Simulation summary

Pb2SrO2Br2 in C2/m
functional: CAM-B3LYP
computed lowest direct bandgap: 6.206 eV

L12 PdNi3
functional: MACE-MPA-0 (machine-learned potential)
polycrystalline longitudinal sound velocity: 5.676 km/s
polycrystalline transverse sound velocity: 3.026 km/s
Debye temperature from elastic constants: 438.1 K

OF2 in I41/amd
functional: PET-OMat-S+D3(BJ) (machine-learned potential)
cell volume per atom: 16.7 Å³/atom

HSbS2 in C2/m, +2.4% (010) biaxial strain, out-of-plane dimension fixed
functional: r2SCAN+D3(BJ)
computed energy gap: 1.56 eV

TaZrYO6 in P42nm
functional: r2SCAN
electron effective mass: 1.65 m_0

Ni9FeV2 in Immm
functional: MACE-MPA-0 (machine-learned potential)
enthalpy of formation: -0.18 eV/atom

Ni2ZnSb in Fm-3m
functional: HSE06
DOS near EF (about ±0.2 eV): 0.269 states/eV per atom
mean Fermi speed: 9.296 10⁵ m/s

Cd3Zn2Te5 in R3m, -1.5% uniaxial strain along [11-20]
functional: Stillinger-Weber (force field)
cell volume per atom: 31.4 Å³/atom

Sn3Ti2S4Se6 in P3m1
functional: r2SCAN+D3(BJ)
lowest zone-centre optic mode frequency (negative when imaginary): 13.57 cm⁻¹

GaPdSrBa in R3m
functional: PET-OMAD-S (machine-learned potential)
remark: without LO-TO splitting
maximum zone-center phonon frequency (no LO-TO splitting): 179 cm⁻¹

In2Zn2MgSe6 in P1, -1% equibiaxial strain in (100)
functional: r2SCAN
cell volume per atom: 26.2 Å³/atom

HfPtZn4 in P6/mmm
functional: PBEsol
DOS near EF (about ±0.2 eV): 0.263 states/eV per atom
polycrystalline shear modulus in the Voigt-Reuss-Hill approximation: 61.57 GPa
Young's modulus (Voigt–Reuss–Hill average): 161.8 GPa
single-crystal elastic constant C11: 242.4 GPa
single-crystal elastic constant C12: 93.71 GPa
single-crystal elastic constant C13: 98.38 GPa

MoGa2Al in I4/mmm
functional: PBEsol
remark: without LO-TO splitting
maximum zone-center phonon frequency (no LO-TO splitting): 321 cm⁻¹

PtSnZr2Se8 in P3m1, +1% equibiaxial strain in (0001)
functional: r2SCAN+D3(BJ)
lowest zone-centre optic mode frequency (negative when imaginary): 16.60 cm⁻¹

InBP2 in R3m, uniaxial strain ε = +1.2% along [1-100]
functional: HSE06
computed lowest direct bandgap: 0.809 eV

InAu3Sb2 in I4/mmm
functional: PBEsol
DOS near EF (about ±0.2 eV): 0.425 states/eV per atom